Calculations on Sn2Ge3C [P3m1] (+2.4% biaxial strain in the (10-10) plane) with HSE06 yield a theoretical energy gap of 0.00 eV.